MgZn2Cd2Te5 (P1) / HSE06 (remark: doubtful: it includes the strain energy of another functional's geometry) / formation energy referenced to the I-4 phases of MgZn4Te5 and MgCd4Te5: 2.820 meV per atom